As₄Te₃ (R3̄m)
functional: DFT-PBEsol
theoretical density: 6.514 g/cm3
mean NN distance: 2.776 angstrom
unit-cell edge length a: 3.989 angstrom
unit-cell parameter c: 37.88 angstrom
average distance from the As site to its first coordination shell: 2.794 angstrom